## Pd2In3 (P-3m1), Sn incorporated on the Pd sublattice, 1 in 12
MACE-MPA-0 (machine-learned potential) results
substitution energy: 2.01 eV

## WSTe (P-6m2), Cl substituting for Te, 1 in 8
LDA results
remark: doubtful: it includes the strain energy of another functional's geometry
substitution energy: -0.87 eV

## Ge4Sb4S5Te5 (P1), Se incorporated on the S sublattice (site 4 of 5), 1 in 10
rVV10 results
substitution energy: 0.14 eV

## Ba4PdP2 (I-42d), Ir incorporated on the Pd sublattice, 1 in 4
r2SCAN+rVV10 results
remark: doubtful
substitution energy: 1.92 eV

## Zr4AuSnC2 (P-6m2), Zn substituting for Au, 1 in 4
PBEsol results
remark: doubtful
substitution energy: 0.58 eV

## RbInAs (C2/m), Pb incorporated on the In sublattice, 1 in 12
r2SCAN+SOC results
remark: doubtful: it includes the strain energy of another functional's geometry
substitution energy: 1.02 eV

## Rb2PoBr6 (Fm-3m), In incorporated on the Po sublattice, 1 in 4
r2SCAN results
substitution energy: -0.35 eV

## Rh3Si (I4/mcm), Al substituting for Si, 1 in 8
MACE-MPA-0 (machine-learned potential) results
substitution energy: 0.16 eV

## Ag4BiSb (F-43m), Ge incorporated on the Bi sublattice, 1 in 4
HSE06 results
remark: doubtful: it includes the strain energy of another functional's geometry
substitution energy: 0.58 eV

## gallium monoselenide (P-6m2), Pt incorporated on the Se sublattice (site 2 of 2), 1 in 16
optB88-vdW results
remark: doubtful: it includes the strain energy of another functional's geometry
substitution energy: 1.61 eV

## La3Pd2Ni7 (C2/m), Co incorporated on the Pd sublattice, 1 in 6
PBEsol results
substitution energy: 1.24 eV

## HfTi5N4O6 (Cm), Si substituting for N (site 1 of 4), 1 in 12
r2SCAN results
substitution energy: 6.02 eV

## Y2ZnAl (Amm2), Li substituting for Zn, 1 in 6
HSE06 results
substitution energy: 1.02 eV

## MoAl12 (Im-3), Be incorporated on the Al sublattice, 1 in 48
r2SCAN results
remark: doubtful
substitution energy: 0.84 eV

## MnAu2Ga (Fm-3m), Cd incorporated on the Ga sublattice, 1 in 8
AM05 results
remark: doubtful: it includes the strain energy of another functional's geometry
substitution energy: 0.12 eV

## Ba2TiNbO6 (Fm-3m), Cd incorporated on the Ti sublattice, 1 in 4
HSE06 results
remark: doubtful: it includes the strain energy of another functional's geometry
substitution energy: 4.31 eV

## HfTi2In (P4/mmm), Pb incorporated on the In sublattice, 1 in 8
rev-vdW-DF2 results
remark: doubtful: it includes the strain energy of another functional's geometry
substitution energy: 0.69 eV

## HgZn2Se3 (Cc), Au incorporated on the Hg sublattice, 1 in 6
r2SCAN+SOC results
remark: doubtful: it includes the strain energy of another functional's geometry
substitution energy: 1.37 eV

## BaPd2Al3 (P6/mmm), Ag incorporated on the Pd sublattice, 1 in 12
r2SCAN results
substitution energy: 1.10 eV

## Cs3Ag3P2 (R-3m), Mg incorporated on the Ag sublattice, 1 in 12
PBEsol results
remark: doubtful
substitution energy: 0.35 eV

## KH3O2 (P21/c), Ba incorporated on the K sublattice, 1 in 8
PBEsol results
substitution energy: 0.69 eV

## TaW3S5Se3 (P3m1), Nb incorporated on the W sublattice (site 1 of 3), 1 in 9
r2SCAN+D3(BJ) results
substitution energy: -1.18 eV

## Sc2RuAgC (P4/mmm), Si substituting for C, 1 in 6
PBEsol results
substitution energy: 2.91 eV

## Pb4SnSTe4 (Cm), As incorporated on the Te sublattice (site 4 of 4), 1 in 12
HSE06 results
remark: doubtful: it includes the strain energy of another functional's geometry
substitution energy: 1.09 eV

## La2STe2 (Cmc21), Se incorporated on the Te sublattice (10-fold site), 1 in 12
LDA results
remark: doubtful: it includes the strain energy of another functional's geometry
substitution energy: -0.58 eV

## layered lithium niobite, Re incorporated on the Li sublattice, 1 in 8
HSE06 results
substitution energy: 9.15 eV

## Sr2PdZnAl6 (R-3), In incorporated on the Al sublattice, 1 in 24
HSE06 results
remark: doubtful: it includes the strain energy of another functional's geometry
substitution energy: 0.26 eV

## Y4InSnC2 (P-6m2), Si incorporated on the In sublattice, 1 in 4
vdW-DF2 results
remark: doubtful: it includes the strain energy of another functional's geometry
substitution energy: 0.29 eV

## Zr5Ir3 (P63/mcm), Ru substituting for Ir, 1 in 12
BEEF-vdW results
remark: doubtful: it includes the strain energy of another functional's geometry
substitution energy: 0.87 eV

## 1T-hafnium(IV) telluride, Sr incorporated on the Hf sublattice, 1 in 9
rVV10 results
substitution energy: 0.04 eV

## Sc2S (P63mc), N incorporated on the S sublattice, 1 in 8
HSE06 results
remark: doubtful: the cell isn't fully relaxed
substitution energy: 0.26 eV

## Y5Sb3 (P63/mcm), La substituting for Y (15-fold site), 1 in 20
r2SCAN results
substitution energy: 0.04 eV